Within ωB97M-V//r²SCAN+rVV10, the etch step (*Si)2(*SiH)Si(OH) + H2O(g) → (*Si)(*SiH)Si(OH)2 + *SiH (H2O breaking the Si-Si back bond) on Si(100)-(2×1) with mixed OH/H termination, one OH and one H on every dimer, all OH on a common side of the row (1.18 nm² surface cell) (remark: not checked against measurements) is found to have a binding energy of the reactant on the surface before reaction (negative if bound) of -0.63 eV and a product energy with respect to the separated reactants of -0.63 eV.
The reaction O-H* + SiH3(NSi2H6) → O-SiH3* + disilazane (first ligand exchange) on amorphous SiO2 surface bearing 4.1 OH groups per nm² (1.45 nm² surface cell) was studied in HSE06-D3(BJ)//r²SCAN+rVV10 (remark: not checked against measurements; one patch of a glass that a learned potential made), where its pre-reaction adsorption energy, negative when bound equals -0.88 eV, its reaction energy from separated reactants to separated products equals -0.47 eV, its energy of the separated products relative to the separated reactants, at the best site found equals -0.62 eV, its E(adsorbed products) − E(separated reactants), before desorption equals -1.13 eV and its desorption energy of the gaseous product equals 0.66 eV.
The reaction GeH4(g) + Cl* → H* + GeH3Cl(g) (exchange with a surface group; the two bonds swap partners) at a surface Ge atom next to Ge on Cl-covered Si(001)-2×1 (2.36 nm² cell) was studied in rev-vdW-DF2//r²SCAN+rVV10 (remark: not checked against measurements), where its pre-reaction adsorption energy, negative when bound equals -0.13 eV, its reaction energy from separated reactants to separated products equals 0.03 eV, its E(adsorbed products) − E(separated reactants), before desorption equals 0.10 eV and its desorption energy of the gaseous product equals -0.07 eV.
Within r²SCAN+rVV10, the ligand transfer O* + SiF4 → O-SiF3* + F*, which hands F to a top Al atom (originally bonded to 3 O) on bare alpha-Al2O3(0001) (1.37 nm² surface cell) (remark: not checked against measurements) is found to have a binding energy of the reactant on the surface before reaction (negative if bound) of -2.30 eV and a product energy with respect to the separated reactants of -3.29 eV.